Calculated properties

B3LYP-D4/C-PCM with 12 explicit outer waters predicts that [Cr(C6H5O7)(OH)(H2O)2]- in aqueous media (octahedral, quartet, ligand bound by 1 alcohol O and 2 carboxyl O, protonated at carboxyl O; ligand, in any protonation state: citrate) has a mean Cr–O(alcohol) bond length of 1.934 angstrom, an avg. d(Cr–O_carboxyl) of 1.998 angstrom, a mean Cr–OH bond distance of 1.945 angstrom, a d_avg(Cr–OH₂) of 2.041 angstrom, a total number of HBs donated to the outer solvating waters of 4 and a no. of H-bonds accepted from outer H₂O of 8.